CoSbTe (space group P213)
functional: DFT-r2SCAN
density of states effective mass for electrons: 3.9 m_e
N$_{c}$ at 300 K: 1.9e+20 cm^-3
energy separation to the next conduction band: 0.00 eV
hole effective mass: 0.42 m_e
DOS effective mass m*$_{DOS}$ (holes): 2.7 m_e
valence-band effective DOS at 300 K: 1.1e+20 cm^-3

Ca$_{2}$ZnZrS$_{5}$ (space group No. 36)
functional: DFT-r2SCAN
density of states effective mass for electrons: 1.2 m_e
N$_{c}$ at 300 K: 3.4e+19 cm^-3
energy separation to the next conduction band: 0.15 eV
hole effective mass: 0.65 m_e
DOS effective mass m*$_{DOS}$ (holes): 0.71 m_e
valence-band effective DOS at 300 K: 1.5e+19 cm^-3